Computed values

Compound  System  Method  Remark  Core-level Si 2p3/2 binding energy (from the vacuum level of the adsorbate-free surface, calibrated to one measured line) [eV]  Core-level Si 2p3/2 binding-energy shift (relative to the substrate's own line) [eV]
Si(100)-(2×1), with one H on each dimer atom  surface Si atom (bonded to 2 Si, and to 2 F of the adsorbate; 1.1 Å above the adsorbate-free surface's top heavy atom) beside reacted SF4 (split into F2S (on Si) and 2 × F (on Si)), coverage 0.85 per nm²  HSE06 ΔSCF on r²SCAN+rVV10 geometries  its lab check passed, but had no case like this; other products may be lower  106.23  2.31